First-principles data

Within RPBE, C at the Σ13 (31-40) symmetric tilt grain boundary about [0001] in hcp Ru (one segregated atom for every 0.83 nm² of boundary) (remark: only its sign in r2SCAN was checked against measurements; the host has moments that may be an artifact) is found to have a Rice-Wang change in work of separation per solute atom, solute left in its as-cleaved position (negative if embrittling) of -0.12 eV.
Within r2SCAN, Ni at the fcc Cu Σ5 (210)[001] symmetric tilt GB (one segregated atom for every 0.86 nm² of boundary) (remark: only its sign was checked against measurements) is found to have a Δ(2γ_int) per solute atom in the Rice-Wang model, solute at its most stable site on either fracture surface (negative = embrittling) of 0.01 eV and a solute-induced change in work of separation, with the solute at its most stable site on either fracture surface of 0.00 J m⁻².
Within r2SCAN, Zr at the Σ3 (112)[1-10] symmetric tilt grain boundary in bcc Mo (one solute atom per 0.73 nm²) (remark: only its sign was checked against measurements) is found to have a Δ(2γ_int) per solute atom in the Rice-Wang model, solute at its most stable site on either fracture surface (negative = embrittling) of -0.96 eV and a solute-induced change in work of separation, with the solute at its most stable site on either fracture surface of -0.21 J m⁻².
C at the Σ9 (114)[1-10] symmetric tilt grain boundary in fcc Ir (one solute atom per 1.25 nm²) was studied in r2SCAN (remark: only its sign was checked against measurements; the parted cell's thin grains changed as it relaxed), where its Δ(2γ_int) per solute atom in the Rice-Wang model, solute at its most stable site on either fracture surface (negative = embrittling) equals -0.79 eV and its solute-induced change in work of separation, with the solute at its most stable site on either fracture surface equals -0.10 J m⁻².